Simulation summary

- regular N atom (as a self-trapping site) near the interface of SiO2 on Si3N4, 3.1 Å into the amorphous Si3N4 from interface 1, at a site bonded to 3 Si: TASK (remark: one site in one model; the glass itself may hold the carrier; the same calculation in HSE06 missed its lab check) E_t − E_v (-1/-2), a-Si₃N₄ 3.78 eV